We ran DD-PBE0 on HSE06 geometries on an interstitial Ir atom in diamond cubic Si (space group Fd-3m, #227) (charge 0, spin 1/2, about Cs symmetry, nucleus: Si with 4 Si at 2.33 to 2.53 Å and 1 Ir at 2.38 Å, 4.69 Å from the atom with the most spin) and found that its local spin population from Voronoi analysis is 0.118 electrons.

When the reactant complex of the gas-phase reaction HfCpCl3 + HOSiH2OSiH2OH → Hf(OSiH2OSiH2OH)CpCl2 + HCl (singlet; second reactant: a molecular model of a pair of neighbouring silanols; surface modeled: silica) is calculated with ωB97X-D3(BJ), the Hf–Cl distance (bond broken in the reaction) is 2.51 angstrom, the Mayer bond order of the Hf–Cl bond broken in the reaction is 0.84, the H–O distance (bond broken in the reaction) is 0.97 angstrom, the Mayer bond order of the H–O bond broken in the reaction is 0.87, the Hf–O distance (bond formed in the reaction) is 2.37 angstrom and the MBO of the Hf–O bond that forms in the reaction is 0.35.

When the elementary step SiH$_{3}$SiH$_{2}$SiH$_{2}$* → SiH$_{2}$SiH$_{2}$* + SiH$_{3}$* on Si-terminated PtSi(011) (b < a < c setting) is calculated with harmonic transition-state theory on r2SCAN+rVV10//rev-vdW-DF2 (remark: the same calculation in rev-vdW-DF2 missed its lab check on barriers), the log10 k$_{f}$(200 °C) in s⁻¹ is 7.5, the log10 k$_{f}$(300 °C) in s⁻¹ is 8.3, the log10 k$_{f}$(400 °C) in s⁻¹ is 8.9 and the log10(k$_{rev}$/s⁻¹) at 300 °C, per site at unit coverages is -5.3.

We ran ωB97M-V//ωB97X-D3(BJ) on gaseous ICl3 (name: iodine trichloride) (remark: not checked against measurements) and found that its ionization energy without geometry relaxation is 10.45 eV, its adiabatic IP (cation undergoes rearrangement) is 9.43 eV, its vertical first electron affinity is 2.49 eV, its EA (adiabatic) is 3.74 eV and its anion vertical electron detachment energy (VEDE) is 4.66 eV.

When a single Rh adatom on 2 ML pseudomorphic Co/Rh(111) is calculated with transition-state theory on RPBE (remark: not checked against measurements; it's partly embedded in the top layer; the added element's arrangement is assumed; the prefactor is assumed, and may be tenfold off), the surface-diffusion hop rate per path, lowest-barrier direction, 25 °C is 4.8e+08 s⁻¹, the surface-diffusion hop rate per path, lowest-barrier direction, 100 °C is 4.1e+09 s⁻¹, the surface-diffusion hop rate per path, lowest-barrier direction, 250 °C is 5e+10 s⁻¹ and the surface-diffusion hop rate per path, lowest-barrier direction, 400 °C is 2.1e+11 s⁻¹.

When an atomic Cl adsorbate on the (110)-oriented surface of Mo (space group Im-3m, #229) (unreconstructed, with the step along [1-11], on the vicinal (5 4 -1) surface with terraces 11.5 Å wide, one Cl per 8.1 Å of step, with Cl at the step, bonded to 2 Mo of the terrace and 1 Mo of the step's edge) is calculated with PBEsol (remark: not checked against measurements; on a coarse k-mesh; may be a saddle), the site energy referenced to the most favourable position at the step is 0.42 eV.

When a surface Ni atom (bonded to H, 6 Al and 4 Ni; 0.2 Å below the adsorbate-free surface's top heavy atom; one of 2 alike) beside reacted SiH(NMe2)3 (split into C6H18N3Si (on Al and Ni) and H (on Ni)) on clean NiAl(110) (at a coverage of 1.08/nm²) is calculated with PBEsol ΔSCF on r2SCAN+rVV10 geometries (remark: its lab check passed, but had no case like this; other products may be lower), the Ni 2p3/2 core-electron binding energy (CEBE) from E$_{F}$ on a scale anchored to one measured line is 852.74 eV and the XPS chemical shift of Ni 2p3/2 from the substrate component is -0.13 eV.

When the gas-phase dissociative ionization e⁻ + tBuCHO → CH3C(CH2)(CH3)CHO⁺ (rearranged) + H + 2 e⁻ (parent molecule: 2,2-dimethylpropanal) is calculated with CCSD(T)//ωB97X-D3(BJ), the thermochemical threshold E$_{th}$(0 K) is 11.18 eV.

We ran PBE0-D3(BJ)//ωB97X-D3(BJ) on the gas-phase dissociative ionization e⁻ + IrCp(CO)(OH2) → IrCp(CO)⁺ + H2O + 2 e⁻ (remark: not checked against measurements) and found that its thermochemical threshold E$_{th}$(0 K) is 7.74 eV.

When the reactant complex of the gas-phase protolysis RhCp(CO)2 + HCOOH → Rh(HCOO)(CO)2 + CpH (singlet state) is calculated with ωB97X-D3(BJ), the H–C distance (bond formed in the reaction) is 2.82 angstrom and the MBO of the H–C bond that forms in the reaction is 0.00.

We ran r2SCAN+rVV10 on the reaction Hf(NMe2)4 → C8H23HfN4* + H* (by C-H scission; Hf(NMe2)4 = tetrakis(dimethylamido)hafnium) at a full inhibitor layer of hexafluoroacetylacetone (enol) (bound by Hhfac → C5HO2F6* + ½ H2; 2.0 per nm²), less one molecule per cell, on clean (110) surface of tungsten (cell footprint 1.48 nm²) (remark: not checked against measurements) and found that its TS energy relative to separated reactants is -1.12 eV, its ΔE‡ (from the adsorbed state) is 0.32 eV, its ΔE‡ shift of the TS level by the inhibitor (inhibited − uninhibited, best site on each) is 2.50 eV and its ΔE$_{rxn}$ (separated reactants → adsorbed products) is -2.87 eV.

We ran r2SCAN-D4//ωB97X-D3(BJ) on gaseous Mo(iPrCp)2 (name: bis(isopropylcyclopentadienyl)molybdenum) and found that its ionization energy without geometry relaxation is 5.71 eV and its IE_ad is 5.61 eV.

We ran r2SCAN+rVV10 on the reaction Si-O + H2O → Si-OH + H-O of one molecule with one Si-O bond in densified amorphous SiO$_{2}$ network (single typical site: bond length 1.63 Å, Si under attack with 4 O neighbors, departing O with 2 Si neighbors and a bond angle of 131°) (remark: the glass is a bond-switching model) and found that its computed Γ-point band gap of the cell before the molecule is introduced is 6.13 eV and its computed zone-center band gap of the supercell with the intact molecule next to the reaction site is 5.66 eV.

When InGaZnO$_{4}$:Ce (R3m, 25% substitution on the Ga site, [Ce] = 3.1×10²¹ cm⁻³) (crystal with separate Ga and Zn layers, neutral dopants in a periodic supercell, undoped r2SCAN lattice parameters, without SOC) is calculated with HSE06 on r2SCAN geometries (remark: not checked against measurements), the magnetic moment per dopant atom is 0.99 Bohr magnetons, the site-projected magnetic moment of Ce is 0.74 Bohr magnetons and the mag. moment on the atoms bonded to Ce is -0.04 Bohr magnetons.

We ran r2SCAN with semicore states on a Ga atom (bonded to 4 O at 1.80 to 1.90 Å) (the higher in coupling of 2 such) in amorphous oxide with a metal composition of In:Ga:Zn = 2:3:1 (pristine structure from quench run 1) (remark: such values missed their lab check; a learned potential made the glass) and found that its NQCC C_Q for Ga-71 is -19.7 MHz.

When gaseous Ru(dmbd)(CO) (name: carbonyl(2,3-dimethylbutadiene)ruthenium) is calculated with ωB97M-V without VV10//ωB97X-D3(BJ), the permanent electric dipole moment is 3.61 D.

We ran transition-state theory with Eckart tunneling on ωB97M-V//ωB97X-D3(BJ) on the gas-phase silylation Co(tmeda)Cl2 + Si2H6 → Co(tmeda)(SiH3)Cl + SiH3Cl (tmeda: tetramethylethylenediamine) (remark: not checked against measurements) and found that its log10 of the bimolecular rate constant in cm³/(molecule·s) at 100 °C (high-pressure limit) is -33.8, its log10 of the bimolecular rate constant in cm³/(molecule·s) at 200 °C (high-pressure limit) is -30.0, its log10 of the bimolecular rate constant in cm³/(molecule·s) at 300 °C (high-pressure limit) is -27.4 and its log10 of the bimolecular rate constant in cm³/(molecule·s) at 400 °C (high-pressure limit) is -25.6.

When (CH$_{3}$)$_{3}$CN(ads) on tetragonal WSi$_{2}$(112), Si termination (1.24 nm² of surface per periodic cell) is calculated with optB88-vdW//rev-vdW-DF2 (remark: not checked against measurements), the average formation energy ΔE$_{form}$ per adsorbed species at 0.8 adsorbates/nm², with gaseous CH$_{4}$, NH$_{3}$ and H$_{2}$ as references is 1.64 eV, the average formation energy ΔE$_{form}$ per adsorbed species at 1.6 adsorbates/nm², with gaseous CH$_{4}$, NH$_{3}$ and H$_{2}$ as references is 1.66 eV, the average formation energy ΔE$_{form}$ per adsorbed species at 2.4 adsorbates/nm², with gaseous CH$_{4}$, NH$_{3}$ and H$_{2}$ as references is 1.83 eV, the average formation energy ΔE$_{form}$ per adsorbed species at 3.2 adsorbates/nm², with gaseous CH$_{4}$, NH$_{3}$ and H$_{2}$ as references is 1.91 eV and the average formation energy ΔE$_{form}$ per adsorbed species at 4.0 adsorbates/nm², with gaseous CH$_{4}$, NH$_{3}$ and H$_{2}$ as references is 2.33 eV.

When O-substituted zinc blende AlN, 6.25% on anion sites, with 2.08% of cation sites vacant to compensate (Al$_{47}$N$_{45}$O$_{3}$ supercell, cell shape and volume relaxed to zero stress) is calculated with r2SCAN+rVV10 (remark: not checked against measurements), the lattice parameter a is 4.361 angstrom.

We ran r2SCAN+rVV10 on one Cr atom on a perfect InSe monolayer without a substrate (at the top of the penetration barrier) (remark: the top is a crossing of two electronic states) and found that its sheet deformation energy is 1.42 eV.

When Ga$_{0.75}$Sc$_{0.25}$N (wurtzite), Y content 8.33% of cation sites (0 GPa, one Ga$_{32}$Sc$_{12}$Y$_{4}$N$_{48}$ quasirandom supercell, spatially uniform +P to −P switching through P6_3/mmc) is calculated with LDA (remark: not checked against measurements), the activation barrier for ferroelectric switching is 201.2 meV per formula unit and the energy of the polarization-reversed state with respect to the starting state, for a fixed dopant arrangement is 9.0 meV per formula unit.

We ran r2SCAN on an In atom (bonded to 6 O; 2.74 Å from the defect) at interstitial H (charge -1; as a hydroxyl; nearest metals In at 2.5 Å, In at 2.7 Å, In at 2.7 Å, In at 2.7 Å and In at 2.8 Å) in a-InGaO (In:Ga = 3:1) (remark: not checked against measurements; a learned potential made the glass; it may ionize in a larger cell; metals trap two of the electrons, and in HSE06 such forms are almost never as stable as charge +1; without the cell's charged background, about 0.2 eV higher per unit of positive charge; with the core hole its sign may differ) and found that its initial-state In 1s core-level shift (CLS) from the mean In binding energy in the defect-free film is 0.26 eV and its initial-state ΔBE(In 1s) vs. the same atom without the defect is 0.12 eV.

We ran LAK on r2SCAN geometries on an H atom (of a hydroxyl; nearest O at 0.977 and 1.91 Å; its O has Zn at 2.00 Å (which has 4 O), Zn at 2.17 Å (4 O), In at 2.33 Å (4 O)) at interstitial H (charge -1; as a hydroxyl; nearest metals Zn at 2.4 Å, Zn at 2.5 Å, Zn at 2.6 Å, Zn at 2.6 Å and Zn at 2.7 Å) in a-InZnO (In:Zn = 1:3) (remark: such values missed their lab check, which had only other elements; a learned potential made the glass; it may ionize in a larger cell; metals trap two of the electrons, and in HSE06 such forms are almost never as stable as charge +1) and found that its quadrupolar coupling C_Q(²H) is 0.257 MHz and its electric field gradient asymmetry parameter is 0.02.

We ran PBEsol on a single Ru adatom on 2 ML pseudomorphic Ir/Ru(0001) (remark: the same calculation in r2SCAN+rVV10 missed its lab check on metal adatoms; functionals disagree on its spin; the added element's arrangement is assumed) and found that its adsorption energy relative to the free atom (negative = bound) is -5.975 eV.